Co$_{3}$FeSc$_{4}$ (I4/mmm)
functional: PET-OMat-S (machine-learned potential)
volume: 15 Å³/atom